DFT results

Crystal	Space group	Case	Functional	Remark	ΔM<sub>tot</sub> per vacancy [Bohr magnetons]
P<sub>2</sub>Si<sub>7</sub>Zn	I-4m2	neutral vacancy on the Zn sublattice (V<sub>Zn</sub>)	r²SCAN	-	0.00
HfO<sub>6</sub>Sr<sub>2</sub>Ti	P2<sub>1</sub>/c	neutral vacancy on the O sublattice (V<sub>O</sub>)	r2SCAN+U	-	2
PrGaO3	Pnma	neutral O vacancy	r²SCAN	4f moments left out	0.00
Mn4ScN5	Immm	neutral N vacancy	PBEsol	-	0.64
2H-S<sub>2</sub>Sn	P-3m1	neutral vacancy on the S sublattice (V<sub>S</sub>)	HSE06+D3	-	0.00
Al<sub>3</sub>FeSi<sub>2</sub>	Pbcn	neutral vacancy on the Fe sublattice (V<sub>Fe</sub>)	r²SCAN	-	0.00
AlIr<sub>2</sub>Mg	Fm-3m	neutral vacancy on the Mg sublattice (V<sub>Mg</sub>)	r²SCAN	-	0.00
CuGa<sub>3</sub>Se<sub>5</sub>	P1	neutral vacancy on the Cu sublattice (V<sub>Cu</sub>)	r2SCAN+rVV10	-	0.00
Cu<sub>2</sub>FeNiS<sub>4</sub>	P-42m	neutral vacancy on the Cu sublattice (V<sub>Cu</sub>)	r²SCAN	-	0.00
NiPt<sub>3</sub>W<sub>2</sub>	Cm	neutral vacancy on the Ni sublattice (V<sub>Ni</sub>)	r²SCAN	-	0.00
AlSe<sub>2</sub>Zn	P-3m1	neutral vacancy on the Zn sublattice (V<sub>Zn</sub>)	r2SCAN+rVV10	-	0.00
Y2MgPo4	Pnma	neutral Y vacancy	r2SCAN+rVV10	unsure	0.00
In<sub>2</sub>Mo<sub>2</sub>N<sub>3</sub>Ti<sub>2</sub>	R-3m	neutral vacancy on the In sublattice (V<sub>In</sub>)	r²SCAN	-	0.00
B<sub>2</sub>Nb<sub>2</sub>Os	P4/mnc	neutral vacancy on the Nb sublattice (V<sub>Nb</sub>)	r²SCAN	-	0.00
BiO<sub>14</sub>Pb<sub>3</sub>Ru<sub>4</sub>	C2	neutral vacancy on the O sublattice (V<sub>O</sub>)	r²SCAN	-	0.35
MnO<sub>6</sub>Ta<sub>3</sub>	Immm	neutral vacancy on the O sublattice (V<sub>O</sub>)	r²SCAN	-	0.28